crystal  symmetry  method  remark  total-energy difference E − E_I41/amd [meV per atom]
calcium zinc oxide (CaZnO$_{2}$)  P3m1, No. 156  LAK  -  78.04
In$_{2}$S$_{3}$ (diindium trisulfide)  Imm2, No. 44  PBEsol+D3  doubtful: it includes the strain energy of another functional's geometry  67.31